DFT results

## unmodified iridium (111), ordered monolayer of the phosphonic acid C6H6F9O3P (R-PO(OH)2 → RPO3H* + ½ H2, R = 1H,1H,2H,2H-perfluorohexyl), surface density 3.14 molecules per nm², 2 in each cell
r2SCAN+rVV10 on rev-vdW-DF2 geometries results
remark: not checked against measurements; a thicker slab probably binds a little more strongly
average reaction energy per adsorbate (uncoated surface and gas as reference, negative = favourable): -2.07 eV

## bare AlN(10$\bar{1}$0) surface, ordered monolayer of the carboxylic acid C7H5F9O2 (R-COOH → RCOO* + H*, R = 1H,1H,2H,2H-perfluorohexyl, H* on a surface anion), surface density 2.16 molecules per nm², 1 in each cell
optB88-vdW on rev-vdW-DF2 geometries results
remark: not checked against measurements
average reaction energy per adsorbate (uncoated surface and gas as reference, negative = favourable): -5.52 eV

## H-terminated (111) face of diamond, one H on every top C atom, ordered monolayer of the alkyne C12H5F17 (C-H* + R-C≡CH → C-CH=CHR*, R = 1H,1H,2H,2H-perfluorodecyl), surface density 3.65 molecules per nm², 2 in each cell
BEEF-vdW on rev-vdW-DF2 geometries results
remark: not checked against measurements
average reaction energy per adsorbate (uncoated surface and gas as reference, negative = favourable): -1.69 eV

## bare Al(111), ordered monolayer of the thiol C11H24OS (R-SH → RS* + ½ H2, R = 11-hydroxyundecyl), 4.84 molecules per nm², 1 per cell
r2SCAN+rVV10 on rev-vdW-DF2 geometries results
remark: not checked against measurements; a thicker slab binds a little more weakly
average reaction energy per adsorbate (uncoated surface and gas as reference, negative = favourable): -2.02 eV

## clean β-Ga$_2$O$_3$(010), ordered monolayer of the carboxylic acid C5H10O2 (R-COOH → RCOO* + H*, R = butyl, H* on a surface anion), surface density 4.37 molecules per nm², 3 in each cell
r2SCAN+rVV10 on rev-vdW-DF2 geometries results
remark: not checked against measurements; the uncoated surface has a lower, rebuilt form
average reaction energy per adsorbate (uncoated surface and gas as reference, negative = favourable): -2.92 eV

## unmodified nickel (111), ordered monolayer of the carboxylic acid C5H10O2 (R-COOH → RCOO* + ½ H2, R = butyl), surface density 5.5 molecules per nm², 2 in each cell
r2SCAN+rVV10 on rev-vdW-DF2 geometries results
remark: not checked against measurements
average reaction energy per adsorbate (uncoated surface and gas as reference, negative = favourable): -1.43 eV
bare-substrate work function: 5.02 eV

## unmodified copper (100), ordered monolayer of the alkyne C8H6 (R-C≡CH → RCC* + ½ H2, R = phenyl), surface density 4.51 molecules per nm², 2 in each cell
BEEF-vdW on rev-vdW-DF2 geometries results
remark: not checked against measurements
average reaction energy per adsorbate (uncoated surface and gas as reference, negative = favourable): -0.78 eV
bare-substrate work function: 4.73 eV

## hexagonal La$_2$O$_3$, clean (0001) surface, ordered monolayer of the thiol C12H26S (R-SH → RS* + H*, R = dodecyl, H* on a surface anion), surface density 4.99 molecules per nm², 2 in each cell
rev-vdW-DF2 results
remark: not checked against measurements; includes a rearrangement of the surface
average reaction energy per adsorbate (uncoated surface and gas as reference, negative = favourable): -1.59 eV
SAM formation energy per area vs the unfunctionalized surface and gas-phase precursor (favorable when negative): -7.9 eV/nm²